At the r2SCAN meta-GGA level, hexagonal PaOs$_{3}$B (P$\bar{6}$m2, #187) shows a formation energy of -0.15 eV per atom.
According to r2SCAN+rVV10, monoclinic Cu$_{2}$SiO$_{3}$(SeO$_{3}$) (P2$_{1}$/c, #14) has a formation energy of -1.39 eV per atom.
According to r2SCAN meta-GGA, rhombohedral V$_{4}$MnNiIrSn (R3m, #160) has a formation energy of -0.23 eV per atom.
According to r2SCAN meta-GGA, hexagonal Mo$_{5}$N$_{6}$ (P6$_{3}$22, #182) has a formation energy of -0.61 eV per atom.